Simulation summary

Formula & Symmetry & Case & Method & Computed VBM–CBM gap [eV] \\
\hline
In2GaAlSe6 & R3 & +3% uniaxial strain along [0001] & DFT (r2SCAN) & 0.00 \\